{"compound": "CoI3", "space_group": "R-3", "method": "DFT-LDA", "min. optical phonon freq. at Γ (imag. as negative) [1/cm]": 62.78}